First-principles data

Crystal & Space group & System & Method & Remark & Result \\
\hline
monoclinic ZrSn2S4Se2 & Cm & biaxial ε_∥ = +0.75%, (010) plane & r²SCAN+D3(BJ) & - & energy relative to the unstrained structure 0.606 meV/atom; mean in-plane stress (negative in compression) 0.540 GPa \\
rock-salt CdS & Fm-3m & +1% uniaxial deformation along [111], cell otherwise fixed & MACE-MPA-0 (machine-learned potential) & - & energy relative to the unstrained structure 0.713 meV/atom; applied uniaxial stress (σ > 0 for tension) 1.090 GPa \\
tetragonal Ga2S2Te & I4_1md & uniaxial strain ε = +1.5% along [100] & PET-OMAD-S (machine-learned potential) & - & energy relative to the unstrained structure 1.121 meV/atom; applied uniaxial stress (σ > 0 for tension) 0.943 GPa \\
roquesite (CuInS2) & - & biaxial ε_∥ = -3%, (100) plane & PET-MAD-S 1.6 (machine-learned potential) & - & energy relative to the unstrained structure 7.233 meV/atom; mean in-plane stress (negative in compression) -1.911 GPa \\
rhombohedral ordered Sc0.25Al0.75N & R3m & biaxial ε_∥ = -0.75%, (0001) plane & PET-MAD-S 1.6 (machine-learned potential) & - & energy relative to the unstrained structure 1.785 meV/atom; mean in-plane stress (negative in compression) -3.346 GPa \\
monoclinic Cd2Ge2AsP3 & C2 & uniaxial strain ε = +1% along [100] & DFT (r2SCAN) & - & energy relative to the unstrained structure 0.565 meV/atom; applied uniaxial stress (σ > 0 for tension) 0.788 GPa \\
trigonal MgTlBiCl6 & P312 & biaxial ε_∥ = -2.4%, (11-20) plane & DFT-PBEsol & - & energy relative to the unstrained structure 2.175 meV/atom; mean in-plane stress (negative in compression) -0.473 GPa \\
trigonal HfSiC2 & P3m1 & uniaxial strain ε = +1% along [0001] & DFT-PBEsol & - & energy relative to the unstrained structure 0.581 meV/atom; applied uniaxial stress (σ > 0 for tension) 1.544 GPa \\
rhombohedral ZnCd4S2Se3 & R3m & biaxial ε_∥ = +2%, (0001) plane & PET-OMAD-S (machine-learned potential) & - & energy relative to the unstrained structure 5.630 meV/atom; mean in-plane stress (negative in compression) 1.714 GPa \\
tetragonal ordered AlP0.8Sb0.2 & I-4 & (001) biaxial strain, ε_∥ = -4.5%, ε_⊥ = 0 & GFN1-xTB (tight binding) & - & energy relative to the unstrained structure 49.84 meV/atom; mean in-plane stress (negative in compression) -9.097 GPa \\
YAlN2 & P3m1 & +3% uniaxial strain along [1-100], other dimensions held & DFT (r2SCAN) & - & energy relative to the unstrained structure 7.404 meV/atom; applied uniaxial stress (σ > 0 for tension) 5.603 GPa \\
rhombohedral CsZn2BO3Cl2 & R32 & (0001) biaxial strain, ε_∥ = -1.5%, ε_⊥ = 0 & DFT (r2SCAN) & - & energy relative to the unstrained structure 4.235 meV/atom; mean in-plane stress (negative in compression) -2.001 GPa \\
monoclinic VP2 & C2/m & uniaxial strain ε = +0.8% along [001] & PET-MAD-S 1.6 (machine-learned potential) & - & energy relative to the unstrained structure 0.813 meV/atom; applied uniaxial stress (σ > 0 for tension) 2.380 GPa \\
tetragonal Pb6CdSe7 & I4/mmm & biaxial ε_∥ = -0.5%, (110) plane & GFN1-xTB (tight binding) & - & energy relative to the unstrained structure 0.882 meV/atom; mean in-plane stress (negative in compression) -1.143 GPa \\
orthorhombic MgZn4SeTe4 & Imm2 & uniaxial strain ε = +2.4% along [001] & DFT (LDA) & - & energy relative to the unstrained structure 2.065 meV/atom; applied uniaxial stress (σ > 0 for tension) 1.052 GPa \\
α-PbO2 & - & uniaxial strain ε = +0.5% along [100] & DFT-PBEsol & - & energy relative to the unstrained structure 0.092 meV/atom; applied uniaxial stress (σ > 0 for tension) 0.435 GPa \\
ω-Nb & P6/mmm & -1.5% uniaxial strain along [1-100] & EAM (force field) & - & energy relative to the unstrained structure 0.970 meV/atom; applied uniaxial stress (σ > 0 for tension) -1.122 GPa \\
delta-GaSe & - & +2% uniaxial deformation along [11-20], cell otherwise fixed & rVV10 & - & energy relative to the unstrained structure 2.648 meV/atom; applied uniaxial stress (σ > 0 for tension) 1.614 GPa \\
BaV2PdO8 & P-3 & -1% biaxial strain in the (11-20) plane & vdW-DF2 & - & energy relative to the unstrained structure 1.040 meV/atom; mean in-plane stress (negative in compression) -0.936 GPa \\
galena (PbS) & Fm-3m & biaxial ε_∥ = +2%, (111) plane & PET-OMAD-S (machine-learned potential) & - & energy relative to the unstrained structure 3.678 meV/atom; mean in-plane stress (negative in compression) 1.147 GPa \\
Y2Fe4Si3Ge & Amm2 & +2.4% biaxial strain in the (001) plane & PET-OMat-S (machine-learned potential) & - & energy relative to the unstrained structure 11.46 meV/atom; mean in-plane stress (negative in compression) 5.023 GPa \\
monoclinic wolframite-type CuWO4 & P2/c & +3% biaxial strain in the (010) plane & hybrid DFT (HSE06) & not the ground state; doubtful: two programs disagree under PBEsol & energy relative to the unstrained structure 11.76 meV/atom; mean in-plane stress (negative in compression) 5.458 GPa \\
rock-salt CaTe & Fm-3m & biaxial ε_∥ = +4.5%, (110) plane & DFT-PBEsol & - & energy relative to the unstrained structure 28.98 meV/atom; mean in-plane stress (negative in compression) 3.129 GPa \\
LaY2LuO6 & P3m1 & -0.5% biaxial strain in the (0001) plane & DFT (r2SCAN) & - & energy relative to the unstrained structure 0.597 meV/atom; mean in-plane stress (negative in compression) -1.375 GPa \\
Bi2Se3 & P21/m & -4.5% biaxial strain in the (100) plane & DFT (r2SCAN) & - & energy relative to the unstrained structure 26.31 meV/atom; mean in-plane stress (negative in compression) -2.843 GPa \\
TiO2(B) & - & uniaxial strain ε = +1% along [010] & Buckingham (force field) & - & energy relative to the unstrained structure 1.096 meV/atom; applied uniaxial stress (σ > 0 for tension) 2.898 GPa \\
rhombohedral ordered Sc0.5Al0.5N & R3m & biaxial ε_∥ = +3%, (0001) plane & BEEF-vdW & - & energy relative to the unstrained structure 20.98 meV/atom; mean in-plane stress (negative in compression) 8.513 GPa \\
tetragonal ordered Sc0.5In0.5N & P-4m2 & uniaxial strain ε = -0.75% along [001] & DFT (r2SCAN) & - & energy relative to the unstrained structure 0.214 meV/atom; applied uniaxial stress (σ > 0 for tension) -0.537 GPa \\
hexagonal ordered KSe0.5S0.5 & P6_3mc & biaxial ε_∥ = +3%, (0001) plane & MACE-MPA-0 (machine-learned potential) & - & energy relative to the unstrained structure 7.242 meV/atom; mean in-plane stress (negative in compression) 1.115 GPa \\
rock-salt MgSe & Fm-3m & biaxial ε_∥ = +1.5%, (110) plane & DFT-PBEsol & - & energy relative to the unstrained structure 3.753 meV/atom; mean in-plane stress (negative in compression) 1.977 GPa \\
3R-MoTe2 & R3m & (0001) biaxial strain, ε_∥ = +3%, ε_⊥ = 0 & rev-vdW-DF2 & - & energy relative to the unstrained structure 20.72 meV/atom; mean in-plane stress (negative in compression) 4.138 GPa \\
orthorhombic ordered Ba0.5Sr0.5O2 & Cmmm & (100) biaxial strain, ε_∥ = +1%, ε_⊥ = 0 & DFT (LDA) & - & energy relative to the unstrained structure 1.984 meV/atom; mean in-plane stress (negative in compression) 2.142 GPa \\